When the (010) surface of Hf3NbCN2 [Imm2] (11.3 Å film) is calculated with WC, the E_vac − E_F is 3.26 eV.
We ran DFT (PBEsol) on a (100)-oriented surface of ZrSi2 (zirconium disilicide) [Cmcm] (5.5 Å film) and found that its E_vac − E_F is 4.45 eV. Measurements on ZrSi2 (Cmcm) find a work function of 3.8 eV (298 K).
We ran HISS on a (100)-oriented surface of Cu3Ge (copper germanide) [I4/mmm] (7.3 Å film) and found that its E_vac − E_F is 4.55 eV. In the lab, Cu3Ge (ε1 (orthorhombic), Pmmn) shows a work function of 4.47 eV (film, epitaxial on c-plane sapphire, twinned, average over surface, KPFM).
We ran hybrid DFT (HSE06) on a film, in (110) orientation, of AgAu8Pd2 (about 8 Å thick (on the ordered crystal's own axes), with Hg for the outermost Au) and found that its E_vac − E_F is 4.64 eV.
When a Zn2Ir3(10-11) slab [R-3m] (9.4 Å film) is calculated with hybrid DFT (HSE06), the E_vac − E_F is 4.86 eV.
When a Cd3Zr(111) slab [Pm-3m] (15.0 Å film) is calculated with DFT (r2SCAN), the E_vac − E_F is 3.89 eV.
We ran hybrid DFT (HSE06) on the (100) surface of Ag2Sn [I4/mmm] (3.6 Å film) and found that its E_vac − E_F is 4.18 eV.
We ran hybrid DFT (HSE06) on an InCu2Se2S(010) slab [Cc] (11.7 Å film) and found that its E_vac − E_F is 5.95 eV.